At the HSEsol level, Y₂AuAg in Amm2 shows a lowest optical phonon at the zone centre (negative if imaginary) of 82.92 cm⁻¹. According to DFT-PBEsol, ScAgCuCd in F4̄3m has a lowest optical phonon at the zone centre (negative if imaginary) of 100.6 cm⁻¹. According to DFT (LDA), Cd₂OSe in P3m1 (external pressure of 1 GPa) has a lowest optical phonon at the zone centre (negative if imaginary) of 25.14 cm⁻¹. According to HISS, Mo₃Rh in Fm3̄m has a calculated band gap of 0.00 eV. According to r2SCAN+SOC, InGa₃Al₂P₆ in Cm has a mean electron effective mass of 0.38 m_e. According to GFN1-xTB (tight binding), InGaN₂ in P3m1 (uniaxial strain ε = -2% along [0001]) has a volume of 14.8 Å³/atom. At the v2-sregTM level, TiVI₆ in P3̄1m (remark: not the ground state) shows a net magnetic moment of 0.37 μB/atom. According to rev-vdW-DF2, VHg₂ in I4/mmm has a net magnetic moment of 0.00 μB/atom.